Simulation summary

* β-LiPb in Pm-3m, no. 221: DFT (r2SCAN) N(E) within ~0.4 eV of EF 0.326 states/eV per atom
* ordered Mg0.25Cd0.75O in Amm2, no. 38, (010)-oriented surface, 8.7 Å thick film: DFT (PBEsol) mean NN distance 2.046 Å, slab thickness between the outermost nuclei 7.284 Å, minimum interatomic distance 1.939 Å
* TiO2-II, (100)-oriented surface, 11.3 Å thick film: WC VBM depth below vacuum 7.76 eV; vs experimental value: TiO2 (phase not stated): ionisation energy = 7.3 eV
* InBi, (100) film, about 10 Å thick: DFT (PBEsol) N(E) within ~0.2 eV of EF 0.383 states/eV per atom
* Ga4P2AsSb in R3m, no. 160, (11-20)-oriented surface, 10.0 Å thick film: DFT (PBEsol) specific surface energy 0.62 J/m²
* Ti3SnSe8, neutral Se vacancy (next to 3 Ti) in a sheet, 36-atom cell: DFT (PBEsol) theoretical electronic gap between occupied and empty levels 0.000 eV
* Fe3Co2Pd in P4/mmm, no. 123: DFT (PBE) N(E) within ~0.4 eV of EF 0.790 states/eV per atom, spin polarization near EF -58.48 %, largest on-site spin moment 2.883 μB
* Ti6GaAl5 in C2/m, no. 12, (001)-oriented surface, 11.8 Å thick film: PW91 (remark: doubtful: it includes the strain energy of another functional's geometry) specific surface energy 1.68 J/m²
* Cs2Nb2I3Br3 in Amm2, no. 38, chlorine dopant on an iodine site (ClI) (5-fold site), site fraction 1/9: r2SCAN0 theoretical largest gap near EF 2.424 eV, theoretical electronic gap between occupied and empty levels 2.424 eV
* Mn2ZnAl in P4/mmm, no. 123, (110)-oriented surface, 7.7 Å thick film: DFT (LDA) electron work function 4.24 eV
* SiCO4 in C222_1, no. 20: DFT (r2SCAN) formation enthalpy -1.95 eV per atom
* CeZr3O8 in Pm-3m, no. 221: DFT (PBEsol) bulk modulus B0 237 GPa
* SnGe2SeTe2 in Cm, no. 8, (010)-oriented surface, 10.4 Å thick film: DFT (LDA) theoretical min. direct gap 0.639 eV
* B1 ZrN, (001)-oriented surface, 6.8 Å thick film: r2SCAN+rVV10 electron work function 2.16 eV; vs experimental value: ZrN (Fm-3m): work function = 3.9 eV
* CuAl6 in C2/m, no. 12, neutral vacant aluminum site (VAl) (next to 11 Al and 1 Cu), supercell of 28 atoms, under copper-rich conditions: SevenNet-l3i5 (machine-learned potential) energy of formation 0.33 eV
* Mg5Au in R32, no. 155, neutral gold on the magnesium site (AuMg) (next to 3 Au and 9 Mg), supercell size: 24 atoms: DFT (r2SCAN) mean outward displacement of first-shell atoms from the defect site -0.038 Å, maximum displacement of a host atom from its unrelaxed position 0.284 Å